methylated amorphous SiO2 (a model of SiOCH), with 2.8 Si-CH3 and 1.4 OH per nm², reaction C-H* + RuO4 → C-(RuO4·H)* at a full inhibitor layer of (dimethylamino)trimethylsilane (bound by SiMe3(NMe2) + H* → SiC3H9* + C2H7N; 0.7 per nm²), 1.45 nm² cell, gas at 10 Pa; transition-state theory on optB88-vdW//r2SCAN+rVV10 (remark: not checked against measurements; one patch of a glass that a learned potential made; the slab may have a lower form; with estimated vibrations); Arrhenius activation energy of the reaction from the adsorbed state at 250 °C: 1.28 eV; decadic logarithm of the rate coefficient in s⁻¹ for reaction out of the adsorbed state at 250 °C: -0.5; decadic logarithm of the reverse reaction rate constant, k in s⁻¹, at 250 °C: 0.7; log10 of the gross forward rate per site in s⁻¹ at 250 °C, not corrected for the reverse reaction: -6.0